1. single Mg atom on freestanding pristine monolayer TaS2 in the 1H phase, at the saddle point for penetration through the sheet: rev-vdW-DF2 ΔE_def(sheet) 5.61 eV
2. HF attack on an In(OH)F(H2O)-OIn(OH)2(H2O) cluster representing In2O3 with In–O bond rupture in aqueous medium, 3 additional explicit H₂O, etchant at 1 mol L⁻¹, path starting with binding of the new group at the metal center: LC-ωPBE-D3(BJ)/SMD//B3LYP-D4 (remark: this method missed its lab check; the change with temperature is unreliable; the metal has fewer neighbors than in many solids, so may react far more easily than its film; the metal may hold too few waters; ωB97M-V's barriers on metals are below measured ones; forms with a further bridge, which can be much lower, were left out) base-10 logarithm of the per-bond Eyring rate in s⁻¹ at 80 °C and an etchant concentration of 1 mol L⁻¹ 6.5